Computed values

Q: What does r2SCAN meta-GGA give for MnPd6Bi (space group #225)?
A: The ΔEf is -0.30 eV atom⁻¹.

Q: What does r²SCAN+rVV10 give for Ag3Bi8S13 (space group C2/m)?
A: The ΔEf is -0.36 eV atom⁻¹.

Q: What does r2SCAN meta-GGA give for Zr2Cu2In (space group #136)?
A: The ΔEf is -0.34 eV atom⁻¹.

Task: estimate the rev-vdW-DF2 result for rhombohedral BS.
Answer: ΔEf -0.46 eV atom⁻¹

Q: What does r²SCAN+rVV10 give for ScPd8 (space group #139)?
A: The ΔEf is -0.42 eV atom⁻¹.

Q: What does r2SCAN meta-GGA give for Mn3Al2B2 (space group #65)?
A: The ΔEf is -0.35 eV atom⁻¹.

Q: What does r2SCAN meta-GGA give for LaCuW2O8 (space group #2)?
A: The ΔEf is -2.47 eV atom⁻¹.

Q: What does r²SCAN+rVV10 give for LaNiAs (space group #194)?
A: The ΔEf is -1.19 eV atom⁻¹.

Task: estimate the r2SCAN meta-GGA result for HfZr3C2 (space group R-3m).
Answer: ΔEf -0.72 eV atom⁻¹

Task: estimate the r2SCAN meta-GGA result for Cu2CdSnS4 (space group #31).
Answer: ΔEf -0.53 eV atom⁻¹

Task: estimate the r2SCAN meta-GGA result for Gd8GaAl7O24 (space group #2).
Answer: ΔEf -3.50 eV atom⁻¹

Task: estimate the r2SCAN meta-GGA result for ZrTa2C3 (space group #71).
Answer: ΔEf -0.81 eV atom⁻¹

Q: What does r2SCAN meta-GGA give for V15WP64 (space group #5)?
A: The ΔEf is -0.44 eV atom⁻¹.

Task: estimate the r2SCAN meta-GGA result for In2TeS4 (space group #87).
Answer: ΔEf -0.50 eV atom⁻¹

Q: What does r2SCAN meta-GGA give for Hf3N4 (space group #62)?
A: The ΔEf is -1.80 eV atom⁻¹.

Task: estimate the r2SCAN meta-GGA result for CuHg2BS4 (space group I-4).
Answer: ΔEf -0.31 eV atom⁻¹